Computed values

CH3CHC(O)CHCCHC* + O* -> CH2CHC(O)CHCCHC* + OH* on Ru (0001) by optB88-vdW//rev-vdW-DF2 (remark: not checked against measurements) → ΔE_rxn (species adsorbed separately) 0.32 eV
clean (110) facet of Mo, reaction MoO2Cl2 → MoO2Cl* + Cl* at a full inhibitor layer of acetic acid (bound by AcOH → C2H3O* + O* + ½ H2; 3.9 per nm²), 1.54 nm² of surface per supercell by r²SCAN+rVV10 (remark: not checked against measurements) → final-state energy with products adsorbed, relative to reactants at infinite separation -1.28 eV
amorphous SiO2 surface bearing 4.1 OH groups per nm², reaction [C2H3O2]* + Mo(PhEt)2 → [C2H3O2]Mo(PhEt)* + PhEt (Mo(PhEt)2 = bis(ethylbenzene)molybdenum) at a full inhibitor layer of acetic acid (bound by AcOH + OH* → C2H3O2* + H2O; 3.4 per nm²), less one molecule per cell,, 1.45 nm² of surface per supercell by rev-vdW-DF2//r²SCAN+rVV10 (remark: not checked against measurements; one patch of a glass that a learned potential made; the separated products may be too high; the slab has a lower form) → net reaction energy with reactants and products at infinite separation 1.56 eV